Simulation summary

| formula | case | theory | remark | result |
|---|---|---|---|---|
| InGaZnO₄ (amorphous, low density, 5.53 g/cm³) | O atom (bonded to 2 Ga and 1 Zn; 2.78 Å from the defect) at an O vacancy holding one H (charge -1; as H on metal; the missing O was bonded to 1 In, 2 Ga and 1 Zn; nearest metals Ga at 1.8 Å, In at 2.5 Å, Ga at 2.5 Å, Zn at 2.7 Å and Zn at 2.9 Å) | r2SCAN | such values missed their lab check; a learned potential made the glass; it may ionize in a larger cell; metals trap two of the electrons, and in HSE06 such forms are almost never as stable as charge +1; includes a lasting rearrangement of the glass | ¹⁷O quadrupolar coupling constant C_Q 5.02 MHz; asymmetry parameter η of the electric field gradient tensor 0.81 |
| non-crystalline In–Ga–Zn oxide with [In]:[Ga]:[Zn] = 1:2:1 | O atom (bonded to 1 In, 1 Ga and 1 Zn at 1.78 to 2.08 Å), pristine, quenched model 1 | r2SCAN | such values missed their lab check; a learned potential made the glass | ¹⁷O quadrupolar coupling constant C_Q 4.84 MHz; asymmetry parameter η of the electric field gradient tensor 0.53 |
| non-crystalline In–Ga–Zn oxide with [In]:[Ga]:[Zn] = 1:4:1 | O atom (bonded to 4 Ga; to 3 Ga without the defect; 2.08 Å from the defect) at an O vacancy (charge +2; the missing O was bonded to 3 Ga; nearest metals Ga at 1.8 Å, Ga at 2.1 Å, Ga at 2.3 Å, In at 2.8 Å and Ga at 3.3 Å) | LAK on r²SCAN geometries | such values missed their lab check; a learned potential made the glass; includes a lasting rearrangement of the glass | ¹⁷O quadrupolar coupling constant C_Q -1.57 MHz |
| amorphous Ga2O3 | O atom (bonded to 4 Ga; 2.96 Å from the defect) at an O vacancy holding one H (charge -1; as H on metal; the missing O was bonded to 3 Ga; nearest metals Ga at 1.7 Å, Ga at 1.9 Å, Ga at 2.2 Å, Ga at 2.7 Å and Ga at 3.2 Å) | LAK on r²SCAN geometries | such values missed their lab check; a learned potential made the glass; metals trap two of the electrons, and in HSE06 such forms are almost never as stable as charge +1; the sign means little, as η is near 1 | ¹⁷O quadrupolar coupling constant C_Q -2.13 MHz |
| amorphous In-Ga-Zn oxide (In:Ga:Zn = 1:1:4) | O atom (bonded to 1 In and 3 Zn at 1.92 to 2.19 Å) (the lower in coupling of 2 such), defect-free, quenched sample 3 | LAK on r²SCAN geometries | such values missed their lab check; a learned potential made the glass | ¹⁷O quadrupolar coupling constant C_Q 2.87 MHz |
| amorphous Ga-Zn oxide (Ga:Zn = 1:1) | O atom (bonded to 2 Ga and 1 Zn; 3.11 Å from the defect) at interstitial H (charge -1; as H on metal; nearest metals Ga at 1.6 Å, Zn at 2.4 Å, Ga at 3.0 Å, Ga at 3.2 Å and Zn at 3.3 Å) | HSE06 on r²SCAN geometries | such values missed their lab check; a learned potential made the glass; usually not the lowest form at this charge | ¹⁷O quadrupolar coupling constant C_Q 5.84 MHz |
| non-crystalline In–Ga–Zn oxide with [In]:[Ga]:[Zn] = 1:3:6 | O atom (bonded to 1 In, 1 Ga and 2 Zn; 3.65 Å from the defect) at interstitial H (charge +1; as a hydroxyl; nearest metals Zn at 2.5 Å, Zn at 2.5 Å, Zn at 2.5 Å, In at 2.6 Å and Zn at 3.1 Å) | LAK on r²SCAN geometries | such values missed their lab check; a learned potential made the glass; the sign means little, as η is near 1 | ¹⁷O quadrupolar coupling constant C_Q -1.84 MHz |
| amorphous In-Ga oxide (In:Ga = 1:5) | O atom (bonded to 3 Ga at 1.85 to 1.92 Å), defect-free, quenched sample 1 | r2SCAN | such values missed their lab check; a learned potential made the glass | ¹⁷O quadrupolar coupling constant C_Q 4.64 MHz; asymmetry parameter η of the electric field gradient tensor 0.17 |
| amorphous In-Ga-Zn oxide (In:Ga:Zn = 1:1:2) | O atom (bonded to 1 In and 3 Zn at 1.96 to 2.23 Å), defect-free, quenched sample 1 | HSE06 on r²SCAN geometries | such values missed their lab check; a learned potential made the glass | ¹⁷O quadrupolar coupling constant C_Q -2.70 MHz |
| amorphous indium-gallium oxide (3:1 In:Ga) | O atom (bonded to 4 In; 3.55 Å from the defect) at interstitial H (charge +1; as a hydroxyl; nearest metals Ga at 2.4 Å, In at 2.5 Å, Ga at 2.5 Å, In at 2.5 Å and In at 2.6 Å) | r2SCAN | such values missed their lab check; a learned potential made the glass; the structure isn't a minimum in HSE06 | ¹⁷O quadrupolar coupling constant C_Q 1.89 MHz; asymmetry parameter η of the electric field gradient tensor 0.64 |
| non-crystalline In–Ga–Zn oxide with [In]:[Ga]:[Zn] = 3:1:1 | O atom (bonded to 1 In and 3 Zn at 1.92 to 2.22 Å), pristine, quenched model 2 | r²SCAN with semicore states | such values missed their lab check; a learned potential made the glass | ¹⁷O quadrupolar coupling constant C_Q 1.40 MHz |
| amorphous indium-zinc oxide (2:1 In:Zn) | O atom (bonded to 1 In and 3 Zn; 3.72 Å from the defect) at interstitial H (charge +1; as a hydroxyl; nearest metals Zn at 2.3 Å, In at 2.6 Å, In at 2.6 Å, Zn at 2.6 Å and In at 2.9 Å) | LAK on r²SCAN geometries | such values missed their lab check; a learned potential made the glass | ¹⁷O quadrupolar coupling constant C_Q 1.82 MHz |
| amorphous In-Ga-Zn oxide (In:Ga:Zn = 2:2:1) | O atom (bonded to 1 In, 2 Ga and 1 Zn at 1.82 to 2.31 Å), defect-free, quenched sample 6 | LAK on r²SCAN geometries | such values missed their lab check; a learned potential made the glass; the sign means little, as η is near 1 | ¹⁷O quadrupolar coupling constant C_Q 2.29 MHz |
| amorphous gallium-zinc oxide (5:1 Ga:Zn) | O atom (bonded to 2 Ga and 1 Zn at 1.81 to 1.94 Å) (the higher in coupling of 2 such), pristine, quenched model 1 | r²SCAN with semicore states | such values missed their lab check; a learned potential made the glass | ¹⁷O quadrupolar coupling constant C_Q 5.44 MHz |
| amorphous In-Ga-Zn oxide (In:Ga:Zn = 10:1:1) | O atom (bonded to 3 In; 3.10 Å from the defect) at interstitial H (charge +1; as a hydroxyl; nearest metals In at 2.5 Å, In at 2.6 Å, Zn at 2.8 Å, In at 3.1 Å and Ga at 3.3 Å) | r2SCAN | such values missed their lab check; a learned potential made the glass | ¹⁷O quadrupolar coupling constant C_Q 2.31 MHz; asymmetry parameter η of the electric field gradient tensor 0.65 |
| non-crystalline In–Ga–Zn oxide with [In]:[Ga]:[Zn] = 2:1:2 | O atom (bonded to 2 Ga and 1 Zn; 3.77 Å from the defect) at an O vacancy (charge 0; the missing O was bonded to 2 In and 2 Zn; nearest metals Zn at 1.6 Å, Zn at 1.7 Å, In at 1.9 Å, In at 2.6 Å and Ga at 3.4 Å) | LAK on r²SCAN geometries | such values missed their lab check; a learned potential made the glass | ¹⁷O quadrupolar coupling constant C_Q 3.79 MHz |